[r2SCAN] BaCu3SbO5 [C2/c]: heat of formation = -1.44 eV per atom
[HSE06] wurtzite zinc oxide [P63mc]: computed band gap = 2.53 eV [experimental value: band gap = 3.35 eV (wurtzite, 300 K, direct)]
[HSE06] La2Si2O7 [C2/m]: heat of formation = -3.31 eV per atom
[r2SCAN] Ni3AlSn [P4/nmm]: magnetic moment per atom = 0.00 μB per atom
[r²SCAN+rVV10] ZnMn2SiS5 [I4/mmm]: D_calc = 3.42 g/cm3, energy above the convex hull of competing phases = 268 meV atom⁻¹, E_coh = 3.91 eV per atom
[r2SCAN] GaBN2 [I-42d]: D_calc = 5.46 g/cm3, energy above the convex hull of competing phases = 234 meV atom⁻¹, E_coh = 5.43 eV per atom
[r2SCAN] Fe3GaSn2 [P6/mmm]: D_calc = 7.68 g/cm3, E_coh = 3.87 eV per atom, D(E_F) = 0.308 per eV per atom
[r²SCAN+U] NiVO3 [Cc]: bulk modulus B_0 = 198 GPa
[PBEsol+DMFT at 600 K, paramagnetic] Pr2CoO4 [Cmce], double counting: following, kelvin: 600 (remark: 4f levels left out; 4f moments left out): paramagnetic DFT+DMFT gap = 1.6 eV, DMFT long-time local moment along one axis in the paramagnetic state, maximum over sites = 2.81 μ_B, largest equal-time local moment ⟨m_z²⟩^(1/2) from dynamical mean-field theory (DMFT) = 2.85 μ_B
[r2SCAN] CaLa2MoO6 [P21/c]: largest site-resolved magnetic moment = 1.02 μ_B, spontaneous magnetization = 0.00 T, magnetic energy difference ΔE = E_other − E_FM (lowest-energy other order) = -2 meV per magnetic atom
[r²SCAN+rVV10] WNi3P5 [Pm]: D_calc = 7.20 g/cm3, energy above the convex hull of competing phases = 37 meV atom⁻¹, E_coh = 5.00 eV per atom, D(E_F) = 0.27 per eV per atom
[r2SCAN] LaAuRuO4 [Pbam]: largest site-resolved magnetic moment = 0.89 μ_B, spontaneous magnetization = 0.00 T, magnetic energy difference ΔE = E_other − E_FM (lowest-energy other order) = -61 meV per magnetic atom